IrPt4Ag3 [P3m1, #156], +1.5% isotropic strain within the (0001) plane by r2SCAN => N(E) within ~0.2 eV of E_F 0.954 states/eV per atom, spin polarization near the Fermi level -14.09 %
FePt2Ga [I4/mmm, #139], uniaxially strained by +2% along [001] by WC => N(E) within ~0.2 eV of E_F 0.686 states/eV per atom, Fermi-surface average of v_F 3.461 10⁵ m/s, spin polarization near the Fermi level -61.25 %, maximum atom-resolved spin moment 2.854 μB, energy relative to the unstrained structure 2.709 meV/atom, stress along the uniaxial loading direction (positive for tension) 3.408 GPa